HSE06 on r2SCAN+rVV10 geometries gives (Ca, Si) co-doped layered hexagonal AlN with 16.7% Ca and 16.7% Si on the cation sites, layers held flat (wz (0001) in-plane lattice, ε∥ = 0%, 1 SQS, Al32Ca8Si8N48) (remark: this method missed its lab check) a calculated E_gap (counting any defect levels) of 3.7 eV.

TASK on r2SCAN geometries predicts that MgZnO2 (Pmc21) with Ge on 6.25% of the Mg sites (1.3×10²¹ cm⁻³) (ordered alloy, periodic array of neutral dopants, at the undoped r2SCAN lattice, no spin-orbit coupling) (remark: not checked against measurements) has a ΔEC on doping, lowest sublevel of the split edge of -2.296 eV, a spectral weight of the lowest sublevel of the split CBM of 16 %, an E(2nd-lowest split CBM level, doped) − E_CBM(undoped) of 0.332 eV and an unfolded spectral weight of the second-lowest component of the split conduction band minimum of 80 %.